{"compound": "clean (110) surface of molybdenum", "system": "surface Mo atom (bonded to 10 Mo, and to O of the adsorbate; 0.1 Å above the adsorbate-free surface's top heavy atom; one of 3 alike) beside reacted CO2 (split into O (on Mo) and CO (on Mo)), areal coverage of 0.89 per square nanometer", "method": "PBEsol ΔSCF on r2SCAN+rVV10 geometries", "remark": "other products may be lower", "Mo 3d5/2 core-level binding energy (CLBE, Fermi-level reference, aligned to one measured peak) [eV]": 227.98, "molybdenum 3d5/2 core-electron binding energy shift (ΔCEBE) from the same level in the substrate [eV]": 0.08}